Formula  Symmetry  Case  experiment  Method  Result
YGa$_{3}$N$_{4}$ (yttrium gallium nitride)  Cm  -  -  DFT (r2SCAN)  ρ 5.66 g/cm3; decomposition energy ΔE$_{d}$ (compound minus competing phases) 220 meV atom⁻¹; cohesive energy (E$_{coh}$) 4.73 eV per atom
Cu3In  Pmmn  -  -  DFT (r2SCAN)  ρ 9.18 g/cm3; decomposition energy ΔE$_{d}$ (compound minus competing phases) 26 meV atom⁻¹; cohesive energy (E$_{coh}$) 3.52 eV per atom; density of states at the Fermi level 0.31 per eV per atom
intermetallic Sc$_{4}$Ag$_{3}$Ga  Im-3m  -  -  DFT (r2SCAN)  ρ 6.05 g/cm3; decomposition energy ΔE$_{d}$ (compound minus competing phases) 9 meV atom⁻¹; cohesive energy (E$_{coh}$) 3.82 eV per atom; density of states at the Fermi level 0.43 per eV per atom
KFe$_{2}$As$_{2}$ (potassium iron arsenide)  I4/mmm  -  -  DFT (r2SCAN)  ρ 4.62 g/cm3; decomposition energy ΔE$_{d}$ (compound minus competing phases) -79 meV atom⁻¹; cohesive energy (E$_{coh}$) 3.58 eV per atom
ScRu4Ga3  Pmmm  -  -  DFT (r2SCAN)  ρ 9.66 g/cm3; decomposition energy ΔE$_{d}$ (compound minus competing phases) 25 meV atom⁻¹; cohesive energy (E$_{coh}$) 5.15 eV per atom; density of states at the Fermi level 0.61 per eV per atom
Sr$_{2}$K$_{3}$SbO$_{6}$  C2/m  -  -  DFT (r2SCAN)  ρ 4.25 g/cm3; decomposition energy ΔE$_{d}$ (compound minus competing phases) -21 meV atom⁻¹; cohesive energy (E$_{coh}$) 4.32 eV per atom
Ba2Ga2O5  Pbca  -  -  DFT (r2SCAN)  ρ 5.73 g/cm3; decomposition energy ΔE$_{d}$ (compound minus competing phases) 27 meV atom⁻¹; cohesive energy (E$_{coh}$) 5.20 eV per atom
Pt4Cu3Ga  Pmmm  -  -  DFT (r2SCAN)  ρ 15.79 g/cm3; decomposition energy ΔE$_{d}$ (compound minus competing phases) 11 meV atom⁻¹; cohesive energy (E$_{coh}$) 4.99 eV per atom; density of states at the Fermi level 0.39 per eV per atom
intermetallic ScZr$_{7}$  P-6m2  -  -  DFT (r2SCAN)  ρ 6.02 g/cm3; decomposition energy ΔE$_{d}$ (compound minus competing phases) 18 meV atom⁻¹; cohesive energy (E$_{coh}$) 5.47 eV per atom; density of states at the Fermi level 0.65 per eV per atom
Rb$_{2}$Te$_{2}$ (rubidium telluride)  P-62m  -  -  r2SCAN+rVV10  ρ 3.79 g/cm3; decomposition energy ΔE$_{d}$ (compound minus competing phases) 31 meV atom⁻¹; cohesive energy (E$_{coh}$) 2.67 eV per atom
Be$_{2}$Er$_{2}$GeO$_{7}$  P-42$_{1}$m  -  -  DFT (r2SCAN)  ρ 6.99 g/cm3; decomposition energy ΔE$_{d}$ (compound minus competing phases) -6 meV atom⁻¹
Sc$_{4}$O$_{4}$TeS$_{2}$  Amm2  -  -  DFT (r2SCAN)  ρ 4.29 g/cm3; decomposition energy ΔE$_{d}$ (compound minus competing phases) 197 meV atom⁻¹; cohesive energy (E$_{coh}$) 6.08 eV per atom
intermetallic Er$_{5}$Al  P-62m  -  -  r2SCAN+rVV10  ρ 8.84 g/cm3; density of states at the Fermi level 1.26 per eV per atom
TlBSe$_{3}$  Cc  -  -  r2SCAN+rVV10  ρ 6.25 g/cm3; decomposition energy ΔE$_{d}$ (compound minus competing phases) -2 meV atom⁻¹; cohesive energy (E$_{coh}$) 3.64 eV per atom
Fe2Ni5Ga  Fmmm  -  -  DFT (r2SCAN)  ρ 8.82 g/cm3; decomposition energy ΔE$_{d}$ (compound minus competing phases) 30 meV atom⁻¹; cohesive energy (E$_{coh}$) 4.60 eV per atom; density of states at the Fermi level 0.61 per eV per atom
Y$_{2}$Mo$_{2}$O$_{7}$ (yttrium molybdenum oxide)  Fd-3m  -  -  DFT (r2SCAN)  ρ 5.91 g/cm3; decomposition energy ΔE$_{d}$ (compound minus competing phases) 51 meV atom⁻¹; cohesive energy (E$_{coh}$) 6.47 eV per atom; density of states at the Fermi level 0.23 per eV per atom
Al  Fm-3m  -  density 2.699 g/cm³ (99.996% Al)  DFT (r2SCAN)  ρ 2.80 g/cm3; decomposition energy ΔE$_{d}$ (compound minus competing phases) 0 meV atom⁻¹; density of states at the Fermi level 0.37 per eV per atom
SrLaAl$_{3}$O$_{7}$ (strontium lanthanum aluminum oxide)  Cmm2  -  -  DFT (r2SCAN)  ρ 4.27 g/cm3; decomposition energy ΔE$_{d}$ (compound minus competing phases) 2 meV atom⁻¹; cohesive energy (E$_{coh}$) 6.48 eV per atom
ZrFe$_{3}$Si$_{2}$ (zirconium iron silicide)  P6/mmm  spin polarization neglected  -  DFT (r2SCAN)  ρ 6.85 g/cm3; cohesive energy (E$_{coh}$) 5.09 eV per atom; density of states at the Fermi level 1.427 per eV per atom
intermetallic Ti$_{2}$TaMo$_{2}$  R-3m  -  -  OFR2  ρ 9.63 g/cm3; density of states at the Fermi level 1.22 per eV per atom
Zr2MoRu  Fm-3m  -  -  DFT (r2SCAN)  ρ 8.83 g/cm3; decomposition energy ΔE$_{d}$ (compound minus competing phases) 123 meV atom⁻¹; density of states at the Fermi level 0.99 per eV per atom
Ba$_{2}$Fe$_{3}$F$_{10}$ (barium iron fluoride)  P2$_{1}$/c  -  -  r2SCAN+U  ρ 4.92 g/cm3; decomposition energy ΔE$_{d}$ (compound minus competing phases) 0 meV atom⁻¹
intermetallic Mg$_{4}$Ag$_{2}$In$_{5}$  P2/m  -  -  DFT (r2SCAN)  ρ 6.15 g/cm3; decomposition energy ΔE$_{d}$ (compound minus competing phases) 0 meV atom⁻¹; cohesive energy (E$_{coh}$) 2.38 eV per atom; density of states at the Fermi level 0.30 per eV per atom
intermetallic Fe$_{4}$Zn$_{9}$  I-43m  -  -  DFT (r2SCAN)  ρ 7.70 g/cm3; decomposition energy ΔE$_{d}$ (compound minus competing phases) -8 meV atom⁻¹; cohesive energy (E$_{coh}$) 2.48 eV per atom; density of states at the Fermi level 0.31 per eV per atom